Calculated properties

At the HSE06 level, the Σ3 (55-7)//(-1-13) asymmetric [1-10] tilt grain boundary in cubic diamond C (remark: not checked against measurements; a lower structure may exist; may depend on the cell's size) shows a separation work of 8.55 J/m^2. According to PBE0-D3(BJ), the gas-phase reaction AsCl3 + NH3 → AsCl2(NH2) + HCl (remark: not checked against measurements; the saddle lies below the separated products; the barrier from the reactants' complex may be much higher) has a ΔH‡ (298 K), one step, relative to separated reactants of 23.0 kJ mol⁻¹ and an activation entropy at 298 K and 1 bar for a single step, relative to separated reactants of -138 J/(mol K). At the HISS level, a complex of one oxygen vacancy and one added nitrogen atom near the boundary between an amorphous Al₂O₃ film and bixbyite-phase In₂O₃(001) (2.4 Å inside the bixbyite In₂O₃ layer, measured from interface 1) (remark: one site in one model; a metastable level in HSE06; the same calculation in HSE06 missed its lab check) shows a thermodynamic charge transition level ε(+3/+2) above the valence-band maximum of bixbyite In₂O₃ of 2.07 eV, a thermodynamic charge transition level ε(+2/+1) above the valence-band maximum of bixbyite In₂O₃ of 2.35 eV and a thermodynamic charge transition level ε(+1/0) above the valence-band maximum of bixbyite In₂O₃ of 1.77 eV. At the transition-state theory with Eckart tunneling on CCSD(T)//ωB97X-D3(BJ) level, the gas-phase proton-transfer reaction SiH₂I₂ + HI → SiHI₃ + H₂ (remark: the same calculation in ωB97M-V missed its lab check on rates; its basis overbinds saddles with such heavy atoms, so the barrier is probably too low) shows a common logarithm of the high-pressure limiting rate coefficient in cm³ molecule⁻¹ s⁻¹ at 100 °C of -36.0, a common logarithm of the high-pressure limiting rate coefficient in cm³ molecule⁻¹ s⁻¹ at 200 °C of -31.1, a common logarithm of the high-pressure limiting rate coefficient in cm³ molecule⁻¹ s⁻¹ at 300 °C of -27.9 and a common logarithm of the high-pressure limiting rate coefficient in cm³ molecule⁻¹ s⁻¹ at 400 °C of -25.6. At the r²SCAN level, a self-supporting film (orientation (100), thickness 0.47 nm) of Mo (molybdenum) in #229 (conduction along [001] at 300 K, 3 atomic planes thick) (remark: not checked against measurements; magnetic here, unlike the bulk, perhaps spuriously) shows a ballistic conductance normalised to width of 7.94 G₀/nm, a ballistic conductance per unit cross-sectional area of 1.30 ×10¹⁵ S/m², a Sharvin conductance per unit area relative to the bulk value of 1.06, an electrical conductivity normalized to the bulk value for the same constant relaxation time of 0.801 and a ratio of majority-spin to total ballistic conductance of 68 %. According to PBEsol, B-doped wurtzite GaN with B on 16.7% of cation sites ((0001)-oriented film at -1% biaxial strain, single Ga₄₀B₈N₄₈ special quasirandom structure, monodomain) (remark: not checked against measurements) has an elastic modulus C11 of 407 GPa, an elastic modulus C12 of 152 GPa, an elastic modulus C13 of 101 GPa, an elastic modulus C33 of 394 GPa and an elastic modulus C44 of 102 GPa. At the ωB97X-D3(BJ) level, gaseous BCl3(NMe3)⁺ (doublet, in loosely held pieces, cation of: trichloro(trimethylamine)boron) shows an E_ZPE of 3.484 eV. According to RPBE//r²SCAN+rVV10, the reaction Fe* + Cl* + Hacac(g) → Fe(acac)* + HCl(g) at a top Fe atom (originally bonded to 5 Cl) on FeCl2(10-14) (1.50 nm² cell) (remark: not checked against measurements; its electronic state is in doubt) has a reaction energy of the ligand's uptake of 0.73 eV. According to r²SCAN+rVV10, B-doped wurtzite Al₀.₇₅Sc₀.₂₅N with B on 8.33% of cation sites ((0001) film, +3% biaxial strain, one Al₃₂Sc₁₂B₄N₄₈ SQS) has an effective coordination number around Al of 3.9, a mean interatomic distance from Al to its bonded neighbors of 1.917 Å, an effective coordination number around B of 2.9, a mean interatomic distance from B to its bonded neighbors of 1.513 Å, an effective coordination number around Sc of 4.1 and a mean interatomic distance from Sc to its bonded neighbors of 2.107 Å. At the PBEsol level, antipolar orthorhombic HfO₂ (space group Pbca) with substitutional tantalum at 12.5% of cation sites and charge-compensating vacancies at 3.12% of cation sites (fully relaxed, single Hf₂₇Ta₄O₆₄ SQS) (remark: not checked against measurements) shows a pseudocubic lattice parameter, shortest axis of 4.969 Å, an intermediate axis length of the pseudocubic unit cell of 5.037 Å and a largest pseudocubic lattice parameter of 5.202 Å. At the transition-state theory on r²SCAN+rVV10 level, the reaction C4H10O3P* + H2O → BuPO3H2 + OH* at a full inhibitor layer of butylphosphonic acid (bound by BuPO3H2 → PC4H10O3* + ½ H2; 5.7 per nm²) on pristine Ru(0001) (at a gas pressure of 10 Pa, in a 1.57 nm² simulation cell) (remark: this method missed its lab check on layers' densities and losses; a higher saddle may lie on the way; a lower path may exist; includes a rearrangement of the surface; other bonds change too) shows a log10 of the site-normalized net reaction rate in s⁻¹ at 150 °C, with competing channels neglected of -13.1, a log10 of the site-normalized net reaction rate in s⁻¹ at 250 °C, with competing channels neglected of -10.6, a log10 of the site-normalized net reaction rate in s⁻¹ at 350 °C, with competing channels neglected of -8.9 and a log10 of the site-normalized net reaction rate in s⁻¹ at 450 °C, with competing channels neglected of -7.6. According to B2GP-PLYP-D3(BJ)//ωB97X-D3(BJ), the gas-phase dissociative ionization e⁻ + CClBrI2 → CBrI2⁺ + Cl + 2 e⁻ (remark: this method's mean absolute error is over its lab check's limit) has a thermochemical threshold at 0 K of 10.26 eV.